1. reaction MoO2Cl2(g) + 2/3 NH3(g) → Mo(s) + 1/3 N2(g) + O2(g) + 2 HCl(g): ωB97M-V with measured sublimation enthalpies (remark: this method missed its lab check) ΔH_rxn(298 K) 4.13 eV